Computed values

## amorphous InGaZnO4, O atom (neighbours Ga at 1.81 Å (which has 4 O), In at 2.14 Å (5 O), In at 2.60 Å (6 O); 2.55 Å from the defect) at interstitial H (charge -1; as H on metal; nearest metals Ga at 1.6 Å, In at 2.1 Å, In at 2.7 Å, Zn at 3.3 Å and In at 3.4 Å)
DFT-r2SCAN results
remark: such values missed their lab check; a learned potential made the glass; usually not the lowest form at this charge
¹⁷O C_Q: 4.48 MHz
ηQ: 0.76